Relaxed structures from a DFT study of Ru on Al's site in Al2O3 (R-3c)

They can include metastable forms, forms that only their symmetry keeps from distorting, and reference structures, such as a clean host or a free molecule. Many lattices were held, and may come from another functional. Learned potentials proposed many of the starting structures, and made any amorphous part.

A supercell with the defect (75 Al, 114 O and 1 Ru atoms, charge +1, net moment 2 μB), relaxed in HSE06:
190
Lattice="4.7596 10.9917 -4.3321 7.1393 -9.6178 -4.3321 -11.8989 -1.374 -4.3321" pbc="T T T"
Al 0.003 0.002 -11.088
Al 0.009 -2.757 -10.6
Al -2.376 1.387 -10.601
Al 2.381 1.375 -10.59
O -3.111 -2.865 -9.759
O -0.722 -1.264 -9.758
O -3.306 0.008 -9.761
O -3.115 -5.384 -9.749
O -0.926 -4.12 -9.745
O 1.652 -2.862 -9.747
O 4.033 -1.263 -9.746
O 1.462 -0.005 -9.749
O 6.217 0 -9.747
O -0.727 1.259 -9.746
O 4.03 1.261 -9.746
O -3.107 2.861 -9.748
O 1.65 2.857 -9.746
O -0.922 4.121 -9.749
O -3.109 5.383 -9.748
Al -2.383 -1.37 -9.022
Al -4.77 -5.5 -8.907
Al 0.003 -5.497 -8.906
Al 2.39 -1.382 -8.907
Al 7.138 -1.376 -8.909
Al 4.759 2.747 -8.903
Al -4.757 2.76 -8.907
Al 0.001 2.751 -8.907
Al -2.391 6.867 -8.903
Al -2.391 -4.156 -8.45
Al -4.759 -8.242 -8.423
Al 2.388 -4.127 -8.43
Al -4.786 0.028 -8.446
Al 0.04 0.007 -8.447
Al 4.759 0.001 -8.422
Al 9.52 0 -8.43
Al -2.379 4.131 -8.43
Al 2.38 4.11 -8.42
Al -4.76 8.245 -8.423
O -3.838 -9.616 -7.581
O -6.409 -8.354 -7.582
O -1.655 -8.354 -7.579
O -4.031 -6.755 -7.58
O 0.725 -6.759 -7.579
O -6.215 -5.492 -7.582
O -1.459 -5.494 -7.58
O 3.305 -5.498 -7.582
O -4.026 -4.227 -7.578
O 0.74 -4.245 -7.584
O 5.489 -4.234 -7.582
O -6.428 -2.64 -7.585
O -1.605 -2.649 -7.614
O 3.108 -2.637 -7.584
O 7.866 -2.635 -7.585
O -3.885 -1.401 -7.627
O 0.92 -1.375 -7.579
O 5.681 -1.374 -7.582
O 10.441 -1.373 -7.583
O -6.412 -0.11 -7.58
O -1.651 -0.073 -7.62
O 3.108 -0.113 -7.58
O 7.869 -0.112 -7.583
O -4.025 1.479 -7.577
O 0.731 1.486 -7.58
O 5.488 1.486 -7.582
O 10.248 1.485 -7.583
O -6.214 2.746 -7.58
O 3.304 2.746 -7.579
O 8.063 2.749 -7.586
O -1.453 2.761 -7.585
O -4.028 4.007 -7.582
O 0.73 4.009 -7.58
O 5.489 4.009 -7.579
O -6.41 5.606 -7.581
O -1.651 5.61 -7.583
O 3.111 5.603 -7.578
O -3.839 6.869 -7.582
O 0.923 6.866 -7.575
O -6.411 8.131 -7.584
O -1.66 8.133 -7.577
O -4.033 9.731 -7.579
Al 9.519 -2.751 -6.757
Al 7.137 1.377 -6.757
Al -7.14 -6.867 -6.743
Al -2.38 -6.872 -6.736
Al 2.377 -6.867 -6.736
Al -4.819 -2.785 -6.74
Al 0.065 -2.778 -6.728
Al 4.759 -2.751 -6.743
Al -7.142 1.377 -6.736
Al -2.381 1.439 -6.735
Al 2.385 1.375 -6.736
Al -4.757 5.494 -6.742
Al -0.002 5.492 -6.735
Al 4.763 5.491 -6.733
Al -2.388 9.618 -6.732
Al -4.756 -5.507 -6.254
Al 0 -5.506 -6.256
Al 4.759 -5.496 -6.257
Al -7.15 -1.367 -6.257
Ru -2.386 -1.381 -6.313
Al 2.391 -1.365 -6.255
Al 7.127 -1.376 -6.268
Al -9.521 2.747 -6.258
Al -4.771 2.75 -6.255
Al 0.011 2.753 -6.257
Al 4.759 2.751 -6.258
Al -2.38 6.868 -6.256
Al 7.14 6.871 -6.257
Al 2.378 -9.615 -6.244
Al 2.378 6.868 -6.244
O 4.032 -9.73 -5.419
O 1.649 -8.131 -5.412
O 6.411 -8.133 -5.417
O -0.924 -6.87 -5.413
O 3.837 -6.869 -5.417
O -3.106 -5.611 -5.41
O 1.65 -5.608 -5.414
O 6.409 -5.609 -5.414
O -5.495 -4.016 -5.413
O -0.725 -4.001 -5.421
O 4.033 -4.011 -5.416
O -3.323 -2.8 -5.392
O 1.474 -2.753 -5.415
O -8.062 -2.746 -5.414
O 6.217 -2.747 -5.415
O -10.247 -1.484 -5.413
O -5.484 -1.494 -5.421
O -0.652 -1.471 -5.396
O 4.033 -1.486 -5.417
O -7.87 0.114 -5.412
O 1.661 0.119 -5.412
O 6.411 0.116 -5.417
O -3.147 0.151 -5.382
O -10.442 1.375 -5.413
O -5.69 1.376 -5.411
O -0.933 1.372 -5.424
O 3.842 1.377 -5.413
O -7.872 2.64 -5.413
O -3.112 2.641 -5.413
O 1.654 2.637 -5.413
O 6.413 2.643 -5.416
O -5.489 4.234 -5.417
O -0.728 4.231 -5.415
O 4.032 4.234 -5.413
O -3.302 5.494 -5.417
O 1.458 5.494 -5.412
O 6.217 5.498 -5.414
O -0.729 6.757 -5.417
O 4.031 6.759 -5.416
O 1.651 8.357 -5.418
O 6.412 8.356 -5.416
O 3.836 9.616 -5.418
Al 4.759 -8.242 -4.578
Al 2.388 -4.131 -4.57
Al -9.521 0 -4.572
Al 0.024 0.034 -4.552
Al 4.756 -0.001 -4.575
Al -2.376 4.129 -4.571
Al 2.381 4.123 -4.572
Al 4.762 8.243 -4.577
Al -2.358 -4.157 -4.541
Al -4.806 0.002 -4.544
Al 2.379 -6.87 -4.091
Al -4.783 -2.759 -4.062
Al 0.019 -2.755 -4.069
Al 4.751 -2.752 -4.099
Al -7.152 1.381 -4.088
Al -2.38 1.389 -4.063
Al 2.391 1.381 -4.089
Al 0.001 5.495 -4.091
Al 4.761 5.494 -4.09
O 3.11 -5.385 -3.25
O -1.647 -2.859 -3.258
O -4.034 -1.266 -3.256
O -1.457 0.001 -3.256
O 0.925 -4.128 -3.246
O 3.107 -2.862 -3.249
O 0.734 -1.259 -3.243
O -6.225 0 -3.247
O 3.302 0.003 -3.247
O -4.037 1.262 -3.242
O 0.732 1.268 -3.249
O -1.647 2.863 -3.247
O 3.11 2.863 -3.247
O 0.924 4.123 -3.247
O 3.11 5.384 -3.249
Al -2.38 -1.374 -2.408
Al 2.383 -1.374 -2.404
Al 0.004 2.752 -2.402
Al 0.003 -0.001 -1.916
